Computed values

At the DFT-r2SCAN level, Ba3Sn2Ge2 in Immm, #71 shows a volume per atom of 34.6 Å³ per atom.

According to r²SCAN+rVV10, Sr8N4S in F-43m, #216 has a volume per atom of 27.4 Å³ per atom.